DFT results

Crystal	Symmetry	System	Functional	Remark	Result
amorphous Ta2O5 surface with an OH density of 4.7 nm⁻²	-	reaction [C2H3O2]* + Ru(tmm)(CO)3 → [C2H3O2]Ru(tmm)(CO)2* + CO (Ru(tmm)(CO)3 = tricarbonyl(trimethylenemethane)ruthenium) at a full inhibitor layer of acetic acid (bound by AcOH + OH* → C2H3O2* + H2O; 3.9 per nm²), in-plane cell area 1.27 nm²	r²SCAN+rVV10	not checked against measurements; one patch of a glass that a learned potential made; the slab has a lower form	reaction energy from the separated reactants to the adsorbed products 0.47 eV; reaction energy between isolated reactants and isolated products 0.78 eV
3C-SiC	F-43m	Te on C's site, charge +1, 1 unpaired electron, no free-carrier scattering, 1e20 defects/cm³	HSE06 (partly with r²SCAN force constants) + T-matrix and Boltzmann transport	the same calculation in r2SCAN missed its lab check on dopants that give free carriers; the defect's scattering is probably a little low; leaves out scattering by the defect's spin or reorientation; may not be converged in the phonon mesh	phonon thermal conductivity at 300 K with defect-induced force-constant changes but no mass difference 320 W m-1 K-1
CH2CC(ads) → CHCC(ads) + H(ads) on the Mo(110) surface	-	-	optB88-vdW//rev-vdW-DF2	the same calculation in rev-vdW-DF2 missed its lab check	activation barrier relative to the adsorbed reactant 0.69 eV
CHCHCHCC* → CHCHCC* + CH* on Al-terminated Al3Ta(110)	-	-	rev-vdW-DF2	-	dTS(C–C) of the breaking bond 1.88 Å; absolute value of the transition-state imaginary frequency, frozen slab 240 cm^-1; zero-point energy correction to the forward activation energy -0.11 eV
Bi-substituted 3C-SiC (F-43m) at a doping level of 1.8×10²¹ atoms/cm³ (3.7% of C lattice positions)	-	periodic charge-neutral doping, pristine r2SCAN lattice constants, SOC not included	DFT (r2SCAN)	not checked against measurements	EF relative to the CB edge 0.611 eV
wurtzite-type AlN with magnesium substituted on 8.33% and titanium on 8.33% of the cation sites	-	film orientation (0001), +3% biaxial strain, single quasi-random Al40Mg4Ti4N48 supercell, mono-domain	DFT (LDA)	the same calculation in r2SCAN+rVV10 missed its lab check	d33,f along the film normal 15.37 pm/V
hcp Hf	P6_3/mmc	relaxed using the r2SCAN functional	HSE06 + Boltzmann transport with a constant relaxation time	the same calculation in r2SCAN missed its lab check on Hall coefficients for a constant mean free path	295 K ordinary Hall coeff. (low field, B along a, − for electrons, + for holes) -2.88 ×10⁻¹⁰ m³/C; normal Hall coefficient at 295 K in a weak magnetic field parallel to c (negative for n-type conduction) -0.508 ×10⁻¹⁰ m³/C; orientationally averaged weak-field ordinary Hall coefficient at 295 K -2.09 ×10⁻¹⁰ m³/C
2H-MoS2	-	Ge_S	hybrid DFT (HSE06)	-	zero-phonon energy for hole capture at a centre of charge -2 1.01 eV; relaxation energy E_rel (hole capture, initial charge -2) 0.13 eV; mean phonon energy of the q → q + 1 hole-capture transition with q = -2 25 meV; lower bound on the HR factor for hole capture at charge -2 5.2; classical hole capture barrier (q = -2) 1.48 eV; vertical emission energy for radiative hole capture by the -2 state 0.88 eV
tetragonal (P42/nmc) Hf0.5Zr0.5O2 with Y on 6.25% of the cation sites, compensating vacancies on 1.56% of the O sites and uncompensated vacancies on 3.12% of the O sites	-	stress-free, one quasi-random Hf15Zr15Y2O61 cell	r²SCAN+rVV10	this method missed its lab check	energy difference from the polar Pca2_1 phase, E − E(Pca2_1) 4.1 meV per formula unit
S substituting for W at the (211) twin boundary in C11b WSi2	-	substituting for W 0.8 Å from the boundary plane, one solute atom per 0.85 nm²	DFT (r2SCAN)	not checked against measurements; the solute relaxes over 1 Å off that site	impurity segregation energy with respect to a substitutional lattice site in bulk WSi2 (negative if bound) -2.35 eV
rutile TiO2 supercell (8 formula units) containing 1 oxygen vacancy and 2 Y substituting for Ti	-	most stable configuration found, (110)-oriented film, +2% in-plane biaxial strain, Imm2 symmetry	r²SCAN+rVV10	not checked against measurements; for one orientation of the dopants	mean Ti–X distance (X = bonded atom) 1.925 Å; shortest Ti–X bond (X = any bonded atom) 1.766 Å; effective coordination number (ECoN) of Ti 4.9; max. Ti displacement from ideal site 0.44 Å; mean Y–X distance (X = bonded atom) 2.258 Å; shortest Y–X bond (X = any bonded atom) 2.231 Å
W_4 cluster on monolayer MoTe2	-	lowest-energy isomer identified, without surface reaction	r²SCAN+rVV10	this method missed its lab check; an atom lies within the surface; includes the cost of raising sunken adatoms to the surface; rests on an intact structure that is metastable against reacting with the surface	energy released per atom when isolated adatoms aggregate into the cluster (positive if exothermic) -0.64 eV; detachment energy of one atom to an isolated adatom 1.14 eV
dissociation step BOC(CF3)(CHC(CF3)(O))(a) → hfac(a) + B(a) at the (111) face of Cu	-	hfac: hexafluoroacetylacetonate	r²SCAN+rVV10//rev-vdW-DF2	the same calculation in rev-vdW-DF2 missed its lab check	activation barrier relative to the adsorbed reactant 1.79 eV
H/Si(100)-(2×1) (1 ML, one H per dimer atom)	-	Cl atom (in Cl3In; bonded to In; one of 2 alike) of reacted InCl3 (inserted into a surface Si-Si bond), at a coverage of 0.85/nm²	HSE06 ΔSCF on r²SCAN+rVV10 geometries	not checked against measurements; other products may be lower	Cl 2p3/2 core-level shift with respect to In-bound Cl in gaseous InCl3 -3.23 eV
a-InGaZnO4 (low density, 5.24 g/cc)	-	O atom (bonded to 2 Ga and 1 Zn at 1.79 to 1.91 Å), non-defective cell, melt-quench realization 3	r²SCAN with semicore states	such values missed their lab check; a learned potential made the glass	C_Q (e²qQ/h) of ¹⁷O 3.63 MHz
*SiH3F → *SiH3 + *F on Mo3Si(110) (Si-terminated)	-	-	rev-vdW-DF2	this method missed its lab check	activation barrier relative to the adsorbed reactant 0.51 eV; Ea,app (from the gas-phase reactant) -1.05 eV
amorphous Si3N4 with 4.3×10¹⁴ cm⁻² NH2 and 4.3×10¹⁴ cm⁻² NH	-	MoCl5 adsorbed on a full inhibitor layer of 2,2,6,6-tetramethyl-3,5-heptanedione (enol) (bound by Hthd + NH2* → C11H19O2* + NH3; 1.7 per nm²), surface cell area 1.16 nm², p = 10 Pa	transition-state theory on rev-vdW-DF2//r²SCAN+rVV10	not checked against measurements; its electronic state is in doubt; one patch of a glass that a learned potential made; the slab has a lower form; with estimated vibrations	log10 θeq of the intact molecule at 400 °C, neglecting reactions -8.1
Al0.25Ga0.75N grown pseudomorphically on GaN(0001)	-	N atom (bonded to 4 Ga at 1.95 Å; 1.0 Å into the Al0.25Ga0.75N from the interface at the Ga face (0001) of GaN) in a stack	HSE06 ΔSCF	atoms' shifts narrowly missed their lab check; one small model of the interface; the alloy is an ordered stand-in; includes this model's interface dipole	core-level shift (CLS) of N 1s from its mean binding energy at interior sites of the GaN 0.02 eV
the bcc Mo(110) / 3 atomic planes of N-terminated rock-salt TiN(111) / fcc Cu(111) junction	-	listed from the bottom up, matched at 10:9:12 surface cells, strained by up to 1.9%, each crystal's close-packed rows turned from the last one's by 0° then 29°	RPBE	the same calculation in r2SCAN missed its lab check; an idealized interface	Dupré work of adhesion WA between TiN and the Mo beneath it 6.77 J/m2; W_adh (TiN/upper Cu) 1.16 J/m2
Ta at the coincidence interface of Mo(110) with N-terminated wurtzite AlN(000-1)	-	one solute atom per 0.84 nm², matched at 6:5 surface cells, rotated by 19.5°, AlN strained by 1.4% and -0.6%	DFT (r2SCAN)	this method missed its lab check; an idealized interface, with no sites tried inside the AlN	solute-induced change in the work of separation per solute atom in the Rice-Wang model, solute on the Mo side after fracture (negative = embrittling) 0.21 eV; ΔW_sep (solute on the Mo fracture surface) 0.04 J/m2
α-AlF3(01-12) + 1 AlF3	-	reaction Al(acac)* + F* + Sn(acac)2(g) → Al(acac)2* + SnF(acac)(g) at the added Al atom (originally bonded to 5 F), 1.92 nm² slab cell	HSE06-D3(BJ)//r²SCAN+rVV10	not checked against measurements; a state may be metastable	energy of reaction for ligand uptake -0.99 eV
gaseous GaFCl	-	name: chlorofluorogallium	ωB97X-D3(BJ)	-	Hirshfeld charge q(Ga) 0.50 e; Hirshfeld charge q(F) -0.30 e; Hirshfeld charge q(Cl) -0.20 e; Hirshfeld atomic spin population of gallium 0.74; Hirshfeld atomic spin population of fluorine 0.10; Hirshfeld atomic spin population of chlorine 0.17
gas-phase oxidative addition Ir(acac)(cod) + HI → IrH(acac)(cod)I	-	acac: acetylacetonate, cod: 1,5-cyclooctadiene	r²SCAN-D4//ωB97X-D3(BJ)	the same calculation in ωB97M-V missed its lab check on activation energies	enthalpy barrier at 298 K with respect to the free reactants on the singlet potential energy surface -37.9 kJ/mol
substitutional fluorine impurity (F_O) in amorphous Ga2O3	-	site: O, original coordination: 3 Ga (1.81, 1.87, 1.92 Å), Fermi level: CBM, reference states: ½F2 and ½O2	HISS	a learned potential made the glass; not checked against measurements; one site in one model	energy of formation for charge state +1 0.96 eV